First-principles data

According to r²SCAN, Pd2Zn13 (space group C2/m) has a width of the hyperbolic region of 0.00 eV and a mean interband ε″ (800–2500 nm) of 55.
According to r²SCAN, Sc<sub>2</sub>MgRuC (space group P4/mmm) has a width of the hyperbolic region of 0.00 eV and a mean interband ε″ (800–2500 nm) of 22.
According to r2SCAN+rVV10, Sb<sub>2</sub>Se (space group C2/m) has a width of the hyperbolic region of 0.00 eV and a mean interband ε″ (800–2500 nm) of 28.
At the r²SCAN level, Ag<sub>2</sub>InGa<sub>2</sub> (space group P6<sub>3</sub>/mmc) shows a width of the hyperbolic region of 0.00 eV and a mean interband ε″ (800–2500 nm) of 39.